optB88-vdW gives the (100) surface of sodium lithium iodide Na4LiI5 in Immm (4.4-Å-thick slab) (remark: doubtful: it includes the strain energy of another functional's geometry) an E_surf of 0.31 J m⁻². DFT-PBEsol predicts that the intermetallic Ti3Au5 (110) surface in P4/mmm (7.2-Å-thick slab) has an E_surf of 1.47 J m⁻². vdW-DF3-opt2 gives the (100) surface of zirconium niobium carbide Zr5NbC5 in C2/m (14.7-Å-thick slab) (remark: doubtful: it includes the strain energy of another functional's geometry) an E_surf of 3.75 J m⁻². DFT (r2SCAN) gives the Ca2BN2F (001) surface in Pnma (5.0-Å-thick slab) an E_surf of 1.30 J m⁻². PET-OMAD-S+D3(BJ) (machine-learned potential) predicts that the AlZnAsS (11-20) surface in R3m (9.8-Å-thick slab) has an E_surf of 0.88 J m⁻². r2SCAN+rVV10 predicts that the (110) surface of Mg3Ir2Ag in P4/mmm (6.7 Å film) has an E_surf of 1.87 J m⁻². SOGGA predicts that the intermetallic Cr5Ir (110) surface in P4/mmm (4.0-Å-thick slab) (remark: doubtful: it includes the strain energy of another functional's geometry) has an E_surf of 3.36 J m⁻². PET-OMat-S (machine-learned potential) gives the (010) surface of tantalum selenide Ta2Se3 in P21/m (10.1-Å-thick slab) an E_surf of 0.72 J m⁻². DFT (LDA) predicts that the (110) surface of SrV2O6 in C2/m (6.7 Å film) has an E_surf of 0.59 J m⁻². DFT (r2SCAN) predicts that the intermetallic Ta2Nb7 (010) surface in C2/m (4.6-Å-thick slab) has an E_surf of 2.31 J m⁻². r2SCAN+rVV10 predicts that the (11-20) surface of nickel copper fluoride NiCuF6 in R-3 (9.7-Å-thick slab) (remark: doubtful: it includes the strain energy of another functional's geometry) has an E_surf of 1.01 J m⁻². DFT-PBEsol predicts that the (100) surface of YNiZnSi2 in I-4m2 (3.9 Å film) has an E_surf of 1.68 J m⁻². hybrid DFT (HSE06) predicts that the (110) surface of Ba2SeTe in P4/mmm (16.9 Å film) has an E_surf of 0.25 J m⁻². r2SCAN-L predicts that the intermetallic NbRu3Ni2Al4 (010) surface in Amm2 (6.3-Å-thick slab) (remark: doubtful: it includes the strain energy of another functional's geometry) has an E_surf of 2.06 J m⁻². DFT-PBEsol gives the In3AgAu2YCa2 (010) surface in Amm2 (20.3-Å-thick slab) an E_surf of 1.04 J m⁻². DFT-PBEsol predicts that the intermetallic MgSc2Mn (110) surface in P4/mmm (4.5-Å-thick slab) has an E_surf of 1.23 J m⁻². DFT (LDA) predicts that the RuSbAs (010) surface in P21/c (6.4-Å-thick slab) (remark: doubtful: it includes the strain energy of another functional's geometry) has an E_surf of 1.44 J m⁻². PET-MAD-S 1.6 (machine-learned potential) gives the CaBe2Ge2-type Pd2SrSb2 (100) surface (9.3-Å-thick slab) an E_surf of 0.69 J m⁻². r2SCAN+SOC gives the AuCsClF2 (100) surface in C2/m (9.4-Å-thick slab) an E_surf of 0.21 J m⁻². DFT (r2SCAN) predicts that the intermetallic ScHf3Pt2 (010) surface in Pmc21 (8.1-Å-thick slab) has an E_surf of 2.09 J m⁻². hybrid DFT (HSE06) gives the (100) surface of Ca2ZrO4 in Pbam (11.4 Å film) an E_surf of 1.41 J m⁻². DFT-PBEsol predicts that the A-gadolinium oxide (11-20) surface (5.6-Å-thick slab) has an E_surf of 1.46 J m⁻². DFT-PBEsol gives the (10-10) surface of MnCoGe in P-62m (5.3 Å film) an E_surf of 2.26 J m⁻². PBEsol+D3(BJ) predicts that the (110) surface of gold tin antimonide AuSnSb2 in I-42d (4.5-Å-thick slab) (remark: doubtful: it includes the strain energy of another functional's geometry) has an E_surf of 0.71 J m⁻².